Computed values

formula; space group; method; remark; E_f [eV atom⁻¹]
indium tin iodide InSnI3; R-3; r2SCAN; -; -0.65
Cd4S3Te; Cm; vdW-DF3-opt1; doubtful: it includes the strain energy of another functional's geometry; -0.58
strontium calcium copper oxide SrCa2Cu3O6; C2/m; SevenNet-0 (machine-learned potential); -; -1.78
Ca2LaRh intermetallic; Cmcm; r2SCAN; -; -0.41